Simulation summary

## cubic perovskite TlNiF3 in Pm-3m
r²SCAN+U results
frozen-geometry energy gain of ferromagnetic over antiparallel order: -60.1 meV per magnetic atom
change in E_AFM − EFM per 1% volume expansion: 1.95 meV per magnetic atom
relative volume excess of the ferromagnetic state over the antiparallel spin state: 0.50 %
ferromagnetic moment size normalised to that in the antiparallel configuration: 1.02
fraction of the energy advantage of antiparallel over parallel spins lost on a 1% increase in volume: 3.3 %
energy difference EFM − E_AFM at the same geometry: 60 meV per magnetic atom